Calculated properties

## Ga3AlPSb3 (No. 8)
r2SCAN results
shortest distance from Ga to its first shell of neighbours: 2.376 Å
longest distance from Ga to its first shell of neighbours: 2.694 Å

## HgGa2S2Se2 (No. 5), under 1 GPa pressure
r2SCAN results
remark: doubtful: two programs disagree under PBEsol
shortest distance from Ga to its first shell of neighbours: 2.283 Å

## Ba3SrGa4Si4 (No. 187), [0001] axis strained by -2.25%, remaining dimensions unchanged
PBEsol results
remark: doubtful
shortest distance from Ga to its first shell of neighbours: 2.414 Å
longest distance from Ga to its first shell of neighbours: 2.439 Å